Simulation summary

According to HSE06 hybrid DFT, an O vacancy near the interface of amorphous Al2O3 on amorphous InGaZn4O7 (0.2 Å into the amorphous InGaZn4O7 from interface 2) (remark: one site in one model; a metastable level; the glass itself may hold the carrier; this method missed its lab check) has a trap energy E_T − E_V for the +1/0 transition, with respect to the a-InGaZn4O7 valence band of 2.09 eV.

At the r2SCAN meta-GGA level, O_i near the a-HfO2/a-InGaZn4O7 interface (site 7.1 Å into a-InGaZn4O7 as measured from interface 1, bonding partners 1 In + 1 O + 1 Zn and 1 Ga + 1 In + 1 Zn in charge states 0 and -2, respectively) (remark: one site in one model; the glass itself may hold the carrier; the defect moves or rebonds away from this site; not converged with the cell's size; the same calculation in HSE06 missed its lab check) shows a trap energy E_T − E_V for the 0/-2 transition, with respect to the a-InGaZn4O7 valence band of 0.70 eV.